Simulation summary

## perovskite BaTiO3 with 2 Y for Ba and 2 Al for Ti in 8 formula units, one quasi-random cell, stress-free, space group Cm
r2SCAN+rVV10 results
remark: not checked against measurements
effective co-ordination number of barium: 11.8
maximum barium offset with respect to its site in the ideal structure: 0.09 angstrom
average Ti bond length: 1.951 angstrom
min. Ti bond length: 1.825 angstrom
effective co-ordination number of titanium: 5.6
maximum titanium offset with respect to its site in the ideal structure: 0.15 angstrom